rVV10 predicts that a neutral Se-on-Al antisite defect in CrAlSe₃ in Cmc2₁, orthorhombic (cell size N_atoms = 30) (remark: doubtful: the moment doesn't fit the electron count, so bands are partly filled on this k-mesh) has a net magnetic moment of the simulation cell (spin only) of 17.89 Bohr magnetons and a largest local magnetic moment (spin contribution) of 2.964 Bohr magnetons. PBEsol gives neutral interstitial C in LiScC₂O₆ in R3̄, rhombohedral (30-atom supercell, elemental reference states) a defect formation energy of 4.43 eV. r²SCAN predicts that the (112̄0) face of HgZn₃S₃Te in P3m1, trigonal (10.0 Å thick layer) has an electron affinity (EA) of 4.07 eV. HISS gives the (100) surface of FeCoHfSi2 in I-4m2 (3.8 Å film) a largest local magnetic moment (spin contribution) of 2.943 Bohr magnetons. LDA gives NbNiB2 in Pnma (remark: doubtful: the average over energy may be far from the value at the Fermi level itself, and can even change the other way) a near-Fermi-level density of states (DOS, window half-width ≈ 0.4 eV) of 0.392 states/eV per atom. r²SCAN predicts that a Pb substitutional on Al (next to 3 N) in Ga₃Al₃N₄As₂ in P3m1, trigonal (1 out of 9) has a near-Fermi-level density of states (DOS, window half-width ≈ 0.4 eV) of 0.077 states/eV per atom. r2SCAN+rVV10 predicts that SrCuCrS₃ in P2₁/m, monoclinic has a largest local magnetic moment (spin contribution) of 2.884 Bohr magnetons. PBEsol gives Ti₂MoAl₈Ni in P3m1, trigonal a near-Fermi-level density of states (DOS, window half-width ≈ 0.4 eV) of 0.593 states/eV per atom.